DFT results

With HISS, we obtain for one excess H2O in molecular or dissociated (2 OH) form in a-InGaZnO (In/Ga/Zn = 1/4/1) (at a site beside a void where it rests at charge 0 as a whole molecule, with O bonded to In at 2.24 Å) (remark: a learned potential made the glass; not checked against measurements, and a related check on crystals missed; one site in one model) a reaction energy for dissociation of the molecule into two hydroxyls of 0.08 eV.

Calculations on InH₂(CO)⁺ formation from gas-phase InH₃(CO) (e⁻ + InH₃(CO) → InH₂(CO)⁺ + H + 2e⁻) with PBE0-D3(BJ)//ωB97X-D3(BJ) (remark: not checked against measurements) yield a thermodynamic threshold (T = 0 K) of 9.29 eV.

Calculations on a C atom (bonded to 3 H and C; one of 2 alike) of intact adsorbed acetone on Ir(111), with a quarter layer of O in fcc hollows (2×2) (coverage 0.98 per nm²) with r2SCAN ΔSCF on r2SCAN+rVV10 geometries (remark: not checked against measurements) yield a core-level C 1s binding-energy shift (relative to C bonded to 3 H and C in gaseous acetone, after adding the adsorbate-free surface's work function) of -0.67 eV, an initial-state part of the C 1s shift (relative to C bonded to 3 H and C in gaseous acetone, after adding the adsorbate-free surface's work function) of 1.53 eV and a final-state (screening) part of the C 1s shift (relative to C bonded to 3 H and C in gaseous acetone, after adding the adsorbate-free surface's work function) of -2.20 eV.

Calculations on BHF2 adsorbed on Ru(0001) with detailed balance with unit sticking on r2SCAN+rVV10//rev-vdW-DF2 (remark: the same calculation in rev-vdW-DF2 missed its lab check on binding energies) yield a lg(k_des/s⁻¹) at T = 200 °C of 2.2, a lg(k_des/s⁻¹) at T = 300 °C of 4.6 and a lg(k_des/s⁻¹) at T = 400 °C of 6.2.